{"compound": "cubic antiperovskite Ca3SbN", "method": "r2SCAN+rVV10", "formation energy from the elements [eV/atom]": -1.33}
{"compound": "Nb3Mo3Os2", "space_group": "No. 155", "method": "DFT-r2SCAN", "formation energy from the elements [eV/atom]": -0.18}
{"compound": "CsKPbCl6", "space_group": "No. 216", "method": "HSEsol", "formation energy from the elements [eV/atom]": -1.42}
{"compound": "PrOBr", "space_group": "P4/nmm", "method": "DFT-PBE", "formation energy from the elements [eV/atom]": -2.82}
{"compound": "ZnMn2O4", "space_group": "Fddd", "experiment": "ZnMn2O4 (hetaerolite, I41/amd): formation enthalpy -1337 kJ/mol (298.15 K)", "method": "DFT-r2SCAN", "formation energy from the elements [eV/atom]": -1.99}
{"compound": "LaEuTi2O6", "space_group": "No. 44", "method": "DFT-r2SCAN", "formation energy from the elements [eV/atom]": -3.51}
{"compound": "Be5GeO4N2", "space_group": "No. 115", "method": "DFT-r2SCAN", "formation energy from the elements [eV/atom]": -2.18}
{"compound": "Ti2O2(BO3)", "space_group": "C2/c", "method": "DFT-PBE", "formation energy from the elements [eV/atom]": -2.71}
{"compound": "VFe4As4", "space_group": "No. 12", "method": "DFT-PBEsol", "formation energy from the elements [eV/atom]": -0.28}
{"compound": "Hg4SO4", "space_group": "C2/c", "method": "DFT-r2SCAN", "formation energy from the elements [eV/atom]": -0.81}
{"compound": "CaNiSi2", "space_group": "No. 63", "method": "DFT-r2SCAN", "formation energy from the elements [eV/atom]": -0.61}
{"compound": "AgGaO2", "space_group": "Pna21", "method": "DFT-r2SCAN", "formation energy from the elements [eV/atom]": -1.33}
{"compound": "ScCrF6", "space_group": "No. 14", "method": "r2SCAN+U", "formation energy from the elements [eV/atom]": -3.66}
{"compound": "Er5Si3", "space_group": "No. 193", "method": "DFT-r2SCAN", "formation energy from the elements [eV/atom]": -0.79}
{"compound": "CrSiF6", "space_group": "P-1", "method": "r2SCAN+rVV10", "formation energy from the elements [eV/atom]": -3.18}
{"compound": "Re2O5", "space_group": "No. 15", "method": "DFT-PBE", "formation energy from the elements [eV/atom]": -1.51}
{"compound": "Li2BeTeBr2", "space_group": "No. 156", "method": "DFT-r2SCAN", "formation energy from the elements [eV/atom]": -1.28}
{"compound": "CsBiMgF6", "space_group": "F-43m", "method": "DFT-HSE06", "formation energy from the elements [eV/atom]": -2.90}
{"compound": "NbO-type WN", "experiment": "WN (δ, WC-type, P-6m2): formation enthalpy -24.5 kJ/mol (298 K)", "method": "DFT-r2SCAN", "formation energy from the elements [eV/atom]": -0.48}
{"compound": "NaYBe2F8", "space_group": "I-4m2", "method": "DFT-HSE06", "formation energy from the elements [eV/atom]": -3.66}
{"compound": "CaFeN2", "space_group": "No. 122", "method": "DFT-PBE", "formation energy from the elements [eV/atom]": -0.42}
{"compound": "La2O2Cl", "space_group": "No. 129", "method": "r2SCAN+rVV10", "formation energy from the elements [eV/atom]": -3.38}
{"compound": "Ag3CuF6", "space_group": "No. 164", "method": "DFT-r2SCAN", "formation energy from the elements [eV/atom]": -1.35}
{"compound": "Ca2Co3Ge4Si", "space_group": "No. 72", "method": "DFT-r2SCAN", "formation energy from the elements [eV/atom]": -0.38}
{"compound": "Be2PO2F5", "space_group": "Cm", "method": "DFT-PBE", "formation energy from the elements [eV/atom]": -2.83}
{"compound": "HgAl2Te4", "space_group": "No. 121", "method": "rev-vdW-DF2", "formation energy from the elements [eV/atom]": -0.35}
{"compound": "rock salt ScS", "experiment": "formation enthalpy -413 kJ/mol, or -2.14 eV/atom (NaCl type, 298 K)", "method": "r2SCAN+rVV10", "formation energy from the elements [eV/atom]": -2.15}
{"compound": "Li2BaSiSe4", "space_group": "No. 40", "method": "HSEsol", "formation energy from the elements [eV/atom]": -1.38}
{"compound": "Na2CdSe2", "space_group": "I-42d", "method": "r2SCAN+rVV10", "formation energy from the elements [eV/atom]": -1.04}
{"compound": "KEuTa2O6", "space_group": "No. 225", "method": "DFT-r2SCAN", "formation energy from the elements [eV/atom]": -3.05}
{"compound": "Rb2NaScBr6", "space_group": "No. 225", "method": "r2SCAN+rVV10", "formation energy from the elements [eV/atom]": -1.97}
{"compound": "MgSnN2", "space_group": "No. 33", "method": "r2SCANh", "formation energy from the elements [eV/atom]": -0.49}